{"formula": "wurtzite ZnO", "sg": "P63mc", "case": "vacancy of O next to a vacancy of Zn, charge +1, spin 1/2, about C1 symmetry, nucleus: Zn with 4 O at 1.93 to 2.00 Å, 2.0 Å from the atom with the most spin, the higher in isotropic coupling's size of 2 such", "xc": "PBEsol on HSE06 geometries", "eQV_zz/h (⁶⁷Zn) [MHz]": 7.08, "N↑ − N↓ in the atom's Voronoi cell [electrons]": 0.017}